DFT results

Q: What does BLYP give for Nb₂MoAl₉ [Fmmm] (remark: doubtful: it includes the strain energy of another functional's geometry)?
A: The energy of mixing ΔE_mix (reference states: NbAl₃ and MoAl₃, both in space group I4/mmm) is -3.383 meV per atom.